According to r2SCAN+rVV10, C<sub>13</sub>H<sub>11</sub>BrN<sub>2</sub>O (space group P-1, No. 2) has a mean net atomic charge of C from Bader analysis of 0.20 e, a mean net atomic charge of H from Bader analysis of 0.12 e, a mean net atomic charge of O from Bader analysis of -1.22 e, a mean net atomic charge of N from Bader analysis of -1.29 e and a mean net atomic charge of Br from Bader analysis of -0.08 e.
At the r²SCAN level, Sc<sub>3</sub>Co (space group Cmcm, No. 63) shows a formation energy from the elements of -0.1 eV per atom.
At the r²SCAN level, V<sub>3</sub>Mn<sub>2</sub>Al<sub>3</sub> (space group Immm, No. 71) shows an imaginary dielectric function ε<sub>2</sub> (interband only) at 0.5 eV of 40, an imaginary dielectric function ε<sub>2</sub> (interband only) at 0.75 eV of 31, an imaginary dielectric function ε<sub>2</sub> (interband only) at 1 eV of 27, an imaginary dielectric function ε<sub>2</sub> (interband only) at 1.25 eV of 24, an imaginary dielectric function ε<sub>2</sub> (interband only) at 1.5 eV of 21 and an imaginary dielectric function ε<sub>2</sub> (interband only) at 2 eV of 21.
According to r2SCAN shifted to the HSE06 gap, Li<sub>2</sub>PbNpS<sub>4</sub> (space group P2/m, No. 10) has a 589 nm index of refraction with vibration direction approximately normal to (100) of 2.66, an index of refraction along b at a wavelength of 589 nm of 2.82 and an index of refraction at 589 nm for light polarized 5° from the c-axis of 2.91.